Computed values

Cs2SrH4 (I4/mmm, #139) / hybrid DFT (HSE06) (remark: without LO-TO splitting) / highest zone-center phonon frequency: 1053 cm⁻¹
Ag2Ga2GeO6 (C2/m), at 3 GPa / PET-OMAD-S (machine-learned potential) (remark: without LO-TO splitting) / highest zone-center phonon frequency: 659 cm⁻¹